Calculations on a Fe substitutional on B (FeB) in c-BAs (neutral charge state, 1 unpaired electron, defect concentration 1 × 10²⁰ cm⁻³) with HSE06 (partly with r2SCAN force constants) + T-matrix and Boltzmann transport (remark: the same calculation in r2SCAN missed its lab check; leaves out scattering by the defect's spin or reorientation; rough, as its spin state depends on the k-points) yield an average phonon-defect relaxation rate 1/τ at 1.5 THz, mass mismatch only of 0.085 ns⁻¹, an average phonon-defect relaxation rate 1/τ at 2 THz, mass mismatch only of 0.30 ns⁻¹, an average phonon-defect relaxation rate 1/τ at 3 THz, mass mismatch only of 2.3 ns⁻¹, an average phonon-defect relaxation rate 1/τ at 4 THz, mass mismatch only of 16 ns⁻¹, an average phonon-defect relaxation rate 1/τ at 6 THz, mass mismatch only of 17 ns⁻¹ and an average phonon-defect relaxation rate 1/τ at 8 THz, mass mismatch only of 7.3 ns⁻¹.
Calculations on a Cu substitutional on Ga (CuGa) in cubic GaAs (charge -2, defect conc. 1E20 cm-3, w/o free-carrier scattering) with PBEsol (partly with r2SCAN force constants) + T-matrix and Boltzmann transport (remark: the same calculation in r2SCAN missed its lab check on dopants that give free carriers; the change in the bonds probably reaches beyond the atoms calculated) yield an average phonon-defect relaxation rate 1/τ at 0.5 THz, mass mismatch only of 0.00011 ns⁻¹, an average phonon-defect relaxation rate 1/τ at 1 THz, mass mismatch only of 0.0022 ns⁻¹, an average phonon-defect relaxation rate 1/τ at 1.5 THz, mass mismatch only of 0.021 ns⁻¹, an average phonon-defect relaxation rate 1/τ at 2 THz, mass mismatch only of 0.18 ns⁻¹, an average phonon-defect relaxation rate 1/τ at 3 THz, mass mismatch only of 0.41 ns⁻¹ and an average phonon-defect relaxation rate 1/τ at 4 THz, mass mismatch only of 0.067 ns⁻¹.
With r2SCAN + T-matrix and Boltzmann transport, we obtain for As on O's site in alpha-Ga2O3 in R-3c (charge -1, no free-carrier scattering, 1e20 defects/cm³) (remark: this method missed its lab check on dopants that give free carriers) an average phonon-defect relaxation rate 1/τ at 1.5 THz, mass mismatch only of 0.18 ns⁻¹, an average phonon-defect relaxation rate 1/τ at 2 THz, mass mismatch only of 0.61 ns⁻¹, an average phonon-defect relaxation rate 1/τ at 3 THz, mass mismatch only of 4.1 ns⁻¹, an average phonon-defect relaxation rate 1/τ at 4 THz, mass mismatch only of 12 ns⁻¹, an average phonon-defect relaxation rate 1/τ at 6 THz, mass mismatch only of 18 ns⁻¹ and an average phonon-defect relaxation rate 1/τ at 8 THz, mass mismatch only of 18 ns⁻¹.
With r2SCAN + T-matrix and Boltzmann transport, we obtain for a Ni substitutional on Zn (NiZn) in wurtzite ZnO (charge state +1, 3 unpaired electrons, free-carrier scattering neglected, defect concentration 1 × 10²⁰ cm⁻³) (remark: this method missed its lab check on dopants that give free carriers; leaves out scattering by the defect's spin or reorientation; the longest shear waves are probably too slow) an average phonon-defect relaxation rate 1/τ at 0.5 THz, mass mismatch only of 0.00013 ns⁻¹ and an average phonon-defect relaxation rate 1/τ at 1 THz, mass mismatch only of 0.0019 ns⁻¹.
Calculations on a Cl substitutional on N (ClN) in cubic BN (charge state +1, 1 unpaired electron, free-carrier scattering neglected, defect concentration 1 × 10²⁰ cm⁻³) with r2SCAN + T-matrix and Boltzmann transport (remark: this method missed its lab check on dopants that give free carriers; leaves out scattering by the defect's spin or reorientation) yield an average phonon-defect relaxation rate 1/τ at 3 THz, mass mismatch only of 0.069 ns⁻¹, an average phonon-defect relaxation rate 1/τ at 4 THz, mass mismatch only of 0.24 ns⁻¹, an average phonon-defect relaxation rate 1/τ at 6 THz, mass mismatch only of 1.5 ns⁻¹, an average phonon-defect relaxation rate 1/τ at 8 THz, mass mismatch only of 7.0 ns⁻¹, an average phonon-defect relaxation rate 1/τ at 12 THz, mass mismatch only of 99 ns⁻¹ and an average phonon-defect relaxation rate 1/τ at 16 THz, mass mismatch only of 82 ns⁻¹.
With PBEsol (partly with r2SCAN force constants) + T-matrix and Boltzmann transport, we obtain for Li on Si's site in 4H-SiC in P63mc (4H polytype, quasi-cubic (k) Si site, charge -3, no free-carrier scattering, 1e20 defects/cm³) (remark: the same calculation in r2SCAN missed its lab check on dopants that give free carriers) an average phonon-defect relaxation rate 1/τ at 2 THz, mass mismatch only of 0.044 ns⁻¹, an average phonon-defect relaxation rate 1/τ at 3 THz, mass mismatch only of 0.22 ns⁻¹, an average phonon-defect relaxation rate 1/τ at 4 THz, mass mismatch only of 0.67 ns⁻¹, an average phonon-defect relaxation rate 1/τ at 6 THz, mass mismatch only of 3.1 ns⁻¹, an average phonon-defect relaxation rate 1/τ at 8 THz, mass mismatch only of 13 ns⁻¹ and an average phonon-defect relaxation rate 1/τ at 12 THz, mass mismatch only of 74 ns⁻¹.
Calculations on a S substitutional (SGe) in Ge-I (charge state +1, 1 unpaired electron, free-carrier scattering neglected, defect concentration 1 × 10²⁰ cm⁻³) with HSE06 (partly with r2SCAN force constants) + T-matrix and Boltzmann transport (remark: the same calculation in r2SCAN missed its lab check on dopants that give free carriers; leaves out scattering by the defect's spin or reorientation; from a small supercell, whose images affect the defect strongly) yield an average phonon-defect relaxation rate 1/τ at 0.5 THz, mass mismatch only of 0.0032 ns⁻¹, an average phonon-defect relaxation rate 1/τ at 1 THz, mass mismatch only of 0.054 ns⁻¹, an average phonon-defect relaxation rate 1/τ at 1.5 THz, mass mismatch only of 0.32 ns⁻¹, an average phonon-defect relaxation rate 1/τ at 2 THz, mass mismatch only of 2.1 ns⁻¹, an average phonon-defect relaxation rate 1/τ at 3 THz, mass mismatch only of 13 ns⁻¹ and an average phonon-defect relaxation rate 1/τ at 4 THz, mass mismatch only of 17 ns⁻¹.
With r2SCAN + T-matrix and Boltzmann transport, we obtain for Co on Al's site in wurtzite AlN in P63mc (charge -1, 3 unpaired electrons, no free-carrier scattering, 1e20 defects/cm³) (remark: this method missed its lab check on dopants that give free carriers; leaves out scattering by the defect's spin or reorientation) an average phonon-defect relaxation rate 1/τ at 2 THz, mass mismatch only of 0.18 ns⁻¹, an average phonon-defect relaxation rate 1/τ at 3 THz, mass mismatch only of 1.1 ns⁻¹, an average phonon-defect relaxation rate 1/τ at 4 THz, mass mismatch only of 4.8 ns⁻¹, an average phonon-defect relaxation rate 1/τ at 6 THz, mass mismatch only of 72 ns⁻¹, an average phonon-defect relaxation rate 1/τ at 8 THz, mass mismatch only of 55 ns⁻¹ and an average phonon-defect relaxation rate 1/τ at 12 THz, mass mismatch only of 45 ns⁻¹.
Calculations on a Si substitutional on As (SiAs) in B3 AlAs (charge -1, defect conc. 1E20 cm-3, w/o free-carrier scattering) with r2SCAN + T-matrix and Boltzmann transport (remark: this method missed its lab check on dopants that give free carriers) yield an average phonon-defect relaxation rate 1/τ at 0.5 THz, mass mismatch only of 0.0060 ns⁻¹, an average phonon-defect relaxation rate 1/τ at 1 THz, mass mismatch only of 0.099 ns⁻¹, an average phonon-defect relaxation rate 1/τ at 1.5 THz, mass mismatch only of 0.54 ns⁻¹, an average phonon-defect relaxation rate 1/τ at 2 THz, mass mismatch only of 1.9 ns⁻¹, an average phonon-defect relaxation rate 1/τ at 3 THz, mass mismatch only of 15 ns⁻¹ and an average phonon-defect relaxation rate 1/τ at 4 THz, mass mismatch only of 44 ns⁻¹.
With HSE06 (partly with r2SCAN force constants) + T-matrix and Boltzmann transport, we obtain for a B substitutional on P (BP) in zincblende InP in F-43m (charge -2, defect conc. 1E20 cm-3, w/o free-carrier scattering) (remark: the same calculation in r2SCAN missed its lab check on dopants that give free carriers) an average phonon-defect relaxation rate 1/τ at 0.5 THz, mass mismatch only of 0.0014 ns⁻¹, an average phonon-defect relaxation rate 1/τ at 1 THz, mass mismatch only of 0.026 ns⁻¹, an average phonon-defect relaxation rate 1/τ at 1.5 THz, mass mismatch only of 0.19 ns⁻¹, an average phonon-defect relaxation rate 1/τ at 2 THz, mass mismatch only of 1.0 ns⁻¹ and an average phonon-defect relaxation rate 1/τ at 3 THz, mass mismatch only of 1.0 ns⁻¹.
Calculations on Ge on Ga's site in ZnInGaO4 in R3m (ordered model, charge +1, no free-carrier scattering, 1e20 defects/cm³) with r2SCAN + T-matrix and Boltzmann transport (remark: this method missed its lab check on dopants that give free carriers; the real, disordered material conducts heat much less well) yield an average phonon-defect relaxation rate 1/τ at 0.5 THz, mass mismatch only of 9.9e-06 ns⁻¹, an average phonon-defect relaxation rate 1/τ at 1 THz, mass mismatch only of 0.00016 ns⁻¹, an average phonon-defect relaxation rate 1/τ at 1.5 THz, mass mismatch only of 0.00084 ns⁻¹, an average phonon-defect relaxation rate 1/τ at 2 THz, mass mismatch only of 0.0026 ns⁻¹, an average phonon-defect relaxation rate 1/τ at 3 THz, mass mismatch only of 0.0052 ns⁻¹ and an average phonon-defect relaxation rate 1/τ at 4 THz, mass mismatch only of 0.037 ns⁻¹.
Calculations on a Ni substitutional on Mg (NiMg) in B1 MgO (charge +2, defect conc. 1E20 cm-3, w/o free-carrier scattering) with r2SCAN + T-matrix and Boltzmann transport (remark: this method missed its lab check on dopants that give free carriers) yield an average phonon-defect relaxation rate 1/τ at 2 THz, mass mismatch only of 0.21 ns⁻¹, an average phonon-defect relaxation rate 1/τ at 3 THz, mass mismatch only of 1.5 ns⁻¹, an average phonon-defect relaxation rate 1/τ at 4 THz, mass mismatch only of 7.8 ns⁻¹, an average phonon-defect relaxation rate 1/τ at 6 THz, mass mismatch only of 150 ns⁻¹, an average phonon-defect relaxation rate 1/τ at 8 THz, mass mismatch only of 41 ns⁻¹ and an average phonon-defect relaxation rate 1/τ at 12 THz, mass mismatch only of 18 ns⁻¹.
Calculations on a Sc substitutional (ScC) in diamond (C) (charge +1, defect conc. 1E20 cm-3, w/o free-carrier scattering) with PBEsol (partly with r2SCAN force constants) + T-matrix and Boltzmann transport (remark: the same calculation in r2SCAN missed its lab check on dopants that give free carriers; rough, as its electronic state depends on the k-points; rough, as it relaxed to another structure than r2SCAN's; that move may be an artifact of one k-point; rough, as its distortion may be an artifact of one k-point) yield an average phonon-defect relaxation rate 1/τ at 4 THz, mass mismatch only of 0.40 ns⁻¹, an average phonon-defect relaxation rate 1/τ at 6 THz, mass mismatch only of 2.8 ns⁻¹, an average phonon-defect relaxation rate 1/τ at 8 THz, mass mismatch only of 14 ns⁻¹, an average phonon-defect relaxation rate 1/τ at 12 THz, mass mismatch only of 260 ns⁻¹, an average phonon-defect relaxation rate 1/τ at 16 THz, mass mismatch only of 99 ns⁻¹ and an average phonon-defect relaxation rate 1/τ at 24 THz, mass mismatch only of 73 ns⁻¹.
With r2SCAN + T-matrix and Boltzmann transport, we obtain for a N substitutional (NSi) in diamond cubic Si (off-centre N configuration, q = -1, n_def = 1 × 10^20 cm^-3, phonon–electron scattering omitted) (remark: this method missed its lab check on dopants that give free carriers) an average phonon-defect relaxation rate 1/τ at 1 THz, mass mismatch only of 0.0065 ns⁻¹, an average phonon-defect relaxation rate 1/τ at 1.5 THz, mass mismatch only of 0.034 ns⁻¹, an average phonon-defect relaxation rate 1/τ at 2 THz, mass mismatch only of 0.11 ns⁻¹, an average phonon-defect relaxation rate 1/τ at 3 THz, mass mismatch only of 0.75 ns⁻¹, an average phonon-defect relaxation rate 1/τ at 4 THz, mass mismatch only of 4.6 ns⁻¹ and an average phonon-defect relaxation rate 1/τ at 6 THz, mass mismatch only of 17 ns⁻¹.
Calculations on a Pt substitutional on Al (PtAl) in corundum (Al2O3) (charge +1, defect conc. 1E20 cm-3, w/o free-carrier scattering) with HSE06 (partly with r2SCAN force constants) + T-matrix and Boltzmann transport (remark: the same calculation in r2SCAN missed its lab check on dopants that give free carriers) yield an average phonon-defect relaxation rate 1/τ at 2 THz, mass mismatch only of 5.3 ns⁻¹, an average phonon-defect relaxation rate 1/τ at 3 THz, mass mismatch only of 100 ns⁻¹, an average phonon-defect relaxation rate 1/τ at 4 THz, mass mismatch only of 540 ns⁻¹, an average phonon-defect relaxation rate 1/τ at 6 THz, mass mismatch only of 79 ns⁻¹, an average phonon-defect relaxation rate 1/τ at 8 THz, mass mismatch only of 68 ns⁻¹ and an average phonon-defect relaxation rate 1/τ at 12 THz, mass mismatch only of 42 ns⁻¹.
With r2SCAN + T-matrix and Boltzmann transport, we obtain for Sn on B's site in zinc-blende BP in F-43m (charge +1, no free-carrier scattering, 1e20 defects/cm³) (remark: this method missed its lab check on dopants that give free carriers) an average phonon-defect relaxation rate 1/τ at 1.5 THz, mass mismatch only of 0.51 ns⁻¹, an average phonon-defect relaxation rate 1/τ at 2 THz, mass mismatch only of 2.0 ns⁻¹, an average phonon-defect relaxation rate 1/τ at 3 THz, mass mismatch only of 20 ns⁻¹, an average phonon-defect relaxation rate 1/τ at 4 THz, mass mismatch only of 270 ns⁻¹, an average phonon-defect relaxation rate 1/τ at 6 THz, mass mismatch only of 130 ns⁻¹ and an average phonon-defect relaxation rate 1/τ at 8 THz, mass mismatch only of 76 ns⁻¹.